{"compound": "aluminum nitride", "space_group": "P63mc", "system": "ordered substitutional alloy with Sc occupying 1/2 of the Al sites, wurtzite structure, neutral AlScN2 cell of symmetry P3m1, Sc fills whole (0001) planes, in tension along [0001], other stresses relaxed", "method": "r2SCAN", "strain energy (at 15% tensile strain) [meV/atom]": 150.1, "strain energy (at 17.5% tensile strain) [meV/atom]": 202.3, "strain energy (at 20% tensile strain) [meV/atom]": 257.2, "strain energy (at 22.5% tensile strain) [meV/atom]": 311.8}
{"compound": "Au", "space_group": "Fm-3m", "system": "in shear on (110) along [001], other stresses relaxed", "method": "r2SCAN", "strain energy (at 1.4% shear strain) [meV/atom]": 0.3, "strain energy (at 3.5% shear strain) [meV/atom]": 1.6, "strain energy (at 7% shear strain) [meV/atom]": 6.1}
{"compound": "cubic silicon", "space_group": "Fd-3m", "system": "in shear on (110) along [1-10], other stresses relaxed", "method": "r2SCAN", "strain energy (at 42% shear strain) [meV/atom]": 427.2}
{"compound": "tetragonal tungsten disilicide", "space_group": "I4/mmm", "system": "C11b structure, in biaxial tension in (001), equal strains in the plane, free along its normal", "method": "r2SCAN", "strain energy (at 0.8% biaxial strain) [meV/atom]": 2.8, "strain energy (at 2% biaxial strain) [meV/atom]": 17.2, "strain energy (at 4% biaxial strain) [meV/atom]": 65.6, "strain energy (at 6% biaxial strain) [meV/atom]": 140.4, "strain energy (at 8% biaxial strain) [meV/atom]": 237.0, "strain energy (at 10% biaxial strain) [meV/atom]": 351.2}